r²SCAN predicts that the (1 0 0) facet of Ti4VRh3 (I4/mmm) (top layer Ti4VRh3, then Ti4VRh3) has a direction-averaged surface stress (tensile positive) of 2.6 N/m. r2SCAN+rVV10 predicts that the (10-10) facet of Na3Sr3GaP4 (P6_3mc) (top layer Sr, then 2 Na) has a direction-averaged surface stress (tensile positive) of 0.4 N/m. r²SCAN gives the (1 0 0) facet of ZrRhGe (Pnma) (top layer Zr, then Rh) a direction-averaged surface stress (tensile positive) of -1.4 N/m. r²SCAN gives the (0 0 1) facet of AgCuS (Pnma) (top layer S, then Ag) a direction-averaged surface stress (tensile positive) of -0.4 N/m. r²SCAN gives the (1 1 1) facet of ScRhAu2 (P4/mmm) (top layer ScRhAu2, then ScRhAu2) a direction-averaged surface stress (tensile positive) of 2.6 N/m. r²SCAN gives the (0 0 1) facet of TaCo4Ga3 (I4/mmm) (top layer half a plane of Ga, then 2 Co) a direction-averaged surface stress (tensile positive) of 1.0 N/m. r²SCAN predicts that the (010) surface of CuMn(PO4)2 (P21/m) (ending in O over O, CuMnP2O4 and 2 O) has a direction-averaged surface stress (tensile positive) of -0.2 N/m. r²SCAN gives the (100) surface of MgIn8 (I4/mmm) (ending in half a plane of MgIn2 over 3 In) a direction-averaged surface stress (tensile positive) of 0.7 N/m. r²SCAN gives the (10-10) facet of O1-LiTiS2 (top layer S, then LiTi) a direction-averaged surface stress (tensile positive) of 0.6 N/m. r²SCAN predicts that the (0 0 1) facet of Cu3AsSe2S2 (C2) (top layer half a plane of Cu, then Se) has a direction-averaged surface stress (tensile positive) of -0.1 N/m. r²SCAN predicts that the (001) surface of ScRuSn (I4/mmm) (ending in ScSn over 2 Ru) has a direction-averaged surface stress (tensile positive) of 0.5 N/m. r²SCAN predicts that the (1 0 0) facet of FeSb2O6 (P4_2/mnm) (top layer 3 O, then FeSb2) has a direction-averaged surface stress (tensile positive) of 1.1 N/m. r²SCAN gives the (101) surface of Ba2SrO3 (Immm) (ending in BaO over SrO) a direction-averaged surface stress (tensile positive) of 0.7 N/m. r²SCAN predicts that the (3 1 -2) facet of Fe5Ni7 (C2/m) (top layer Fe5Ni7, then Fe5Ni7) has a direction-averaged surface stress (tensile positive) of 2.2 N/m. r²SCAN predicts that the (10-10) surface of Ta5S8 (P63/mmc) (ending in half a plane of Ta over 2 S) has a direction-averaged surface stress (tensile positive) of 0.8 N/m. r²SCAN predicts that the (010) surface of Ag2S (Cmcm) (ending in S over Ag) has a direction-averaged surface stress (tensile positive) of 0.5 N/m. r2SCAN+rVV10 predicts that the (0001) facet of ordered Ba0.5Ca0.5AgSb (P-3m1) (top layer half a plane of Ca, then Ag) has a direction-averaged surface stress (tensile positive) of -0.3 N/m. r²SCAN gives the (1 0 0) facet of TbNiAl2 (Cmcm) (top layer TbNiAl2, then TbNiAl2) a direction-averaged surface stress (tensile positive) of 2.0 N/m. r²SCAN predicts that the (0 1 0) facet of LaRh (Cmcm) (top layer La, then Rh) has a direction-averaged surface stress (tensile positive) of 2.1 N/m. r²SCAN predicts that the (0 1 0) facet of Ti3C2N (Immm) (top layer Ti3C2N, then Ti3C2N) has a direction-averaged surface stress (tensile positive) of 3.4 N/m. r²SCAN predicts that the (001) surface of YCuS2 (Pnma) (ending in Cu over half a plane of S and 2 Y) has a direction-averaged surface stress (tensile positive) of 0.3 N/m. r2SCAN+rVV10 predicts that the (1 0 -1) facet of Sr2SnSbAs (P2_1/m) (top layer Sn, then Sb) has a direction-averaged surface stress (tensile positive) of 0.1 N/m. r2SCAN+rVV10 predicts that the (0 0 1) facet of Au3Sn2Sb2 (C2/m) (top layer Sb, then Au) has a direction-averaged surface stress (tensile positive) of 1.7 N/m. r2SCAN+rVV10 gives the (1 0 1) facet of Ba2Zn (I4/mmm) (top layer Ba, then Zn) a direction-averaged surface stress (tensile positive) of -0.1 N/m. r2SCAN+rVV10 gives the (0001) surface of Ba3V2Se8 (R-3m) (ending in Ba over 3 Se) a direction-averaged surface stress (tensile positive) of 0.4 N/m. r²SCAN predicts that the (1 1 2) facet of BaAu2Sn2 (P4/nmm) (top layer AuSn, then Ba2Au2Sn2) has a direction-averaged surface stress (tensile positive) of 1.1 N/m. r²SCAN predicts that the (10-11) facet of Ca3Pt7Al2 (R-3m) (top layer half a plane of Ca, then Pt) has a direction-averaged surface stress (tensile positive) of 1.2 N/m. r2SCAN+rVV10 gives the (010) surface of In2Se (Pnnm) (ending in half a plane of In over Se, In, In, Se, In, In, Se, In, In, Se and 2 In) a direction-averaged surface stress (tensile positive) of 0.7 N/m. r²SCAN gives the (10-10) facet of TiP-type HfP (top layer P (out of Hf2P), then 2 Hf (out of Hf2P) and 2 P) a direction-averaged surface stress (tensile positive) of 0.9 N/m. r²SCAN gives the (0 0 1) facet of perovskite CaNbO3 (top layer 2 O, then O) a direction-averaged surface stress (tensile positive) of 2.5 N/m. r²SCAN predicts that the (0 0 1) facet of SrCdGe (Pnma) (top layer Sr, then Ge) has a direction-averaged surface stress (tensile positive) of 1.1 N/m. r²SCAN predicts that the (100) surface of SmOs4B4 (P42/n) (ending in B over B and Os) has a direction-averaged surface stress (tensile positive) of 0.6 N/m.